| crystal | symmetry | case | theory | remark | result |
|---|---|---|---|---|---|
| CaMgRe2O6 | Pmc21 | - | HSE06 | with spin-orbit coupling | energy above competing phases 93 meV/atom |
| Al2HfSe5 | Pnma | - | r2SCAN+rVV10 | - | density 5.06 g/cm³; energy above competing phases 56 meV/atom; cohesive energy 4.61 eV/atom |
| GeNbSbO5 | P21/c | - | r2SCAN+rVV10 | - | volume 14 Å³/atom |
| TaV2Al | P4/mmm | - | r2SCAN | - | largest atomic moment 1.81 μB; magnetisation 0.00 T; size of the spin polarisation at Fermi level 0.00 %; lead of parallel spins over the best other order -151.5 meV per magnetic atom |
| Mg10Mn9FeGe10O40 | R-3m | - | r2SCAN+U | - | formation energy -2.3 eV/atom |
| SrScAlTiO6 | Pc | - | r2SCAN | - | magnetic moment 0.0 μB/atom |
| WMn | Pm-3m | - | r2SCAN | - | largest atomic moment 2.24 μB; magnetisation 0.56 T; size of the spin polarisation at Fermi level 63 %; lead of parallel spins over the best other order 38 meV per magnetic atom |
| K3BaCl5 | Pmm2 | - | r2SCAN | - | magnetic moment 0.0 μB/atom |
| Zr3Os3BeSi2(10-11) surface | P-62m | - | r2SCAN | - | work function 4.1 eV |
| Nb2V5O10(1-10) surface | P-1 | - | r2SCAN | - | surface energy 1.2 J/m2 |
| Fe24AsS23 | P4mm | - | r2SCAN | - | formation energy -0.5 eV/atom |
| Cs2Au4Sn | F-43m | - | r2SCAN | - | magnetic moment 0.0 μB/atom |
| Heusler TiMnCo2 | Fm-3m | (110) surface | r2SCAN | - | surface energy 2.5 J/m2 |
| NbMnSi | Pnma | - | r2SCAN | - | largest atomic moment 2.39 μB; magnetisation 0.58 T; size of the spin polarisation at Fermi level 27 %; lead of parallel spins over the best other order 41.1 meV per magnetic atom |
| CuTiO2 | Pmma | - | r2SCAN+U | - | volume 12 Å³/atom |
| LiGaO2 | I-42d | - | r2SCAN+rVV10 | - | relative energy of the α-NaFeO2-type form 2 meV per atom |
| Ag2MnCl5 | P1 | - | HSE06 | the magnetic order is undecided | largest atomic moment 3.68 μB; magnetisation 0.00 T |
| BeCN2 | Cc | - | r2SCAN | - | bulk modulus 213 GPa |
| Mg3VO4 | Pm-3m | - | r2SCAN+U | - | bulk modulus 172 GPa |
| Tc5RuSb | P4/mmm | - | r2SCAN | the magnetic order is undecided | largest atomic moment 0.48 μB; magnetisation 0.21 T; size of the spin polarisation at Fermi level 30 %; lead of parallel spins over the best other order 2 meV per magnetic atom |
| La5Cr5O14 | C2/c | - | r2SCAN+U | - | volume 12 Å³/atom |
| Ni3TiTe5 | P21/m | - | r2SCAN+rVV10 | - | formation energy -0.4 eV/atom |
| Ti2TcO6(201) surface | Imm2 | - | r2SCAN | - | surface energy 1.1 J/m2 |
| LiCdBi | F-43m | - | r2SCAN+rVV10 | - | formation energy -0.3 eV/atom |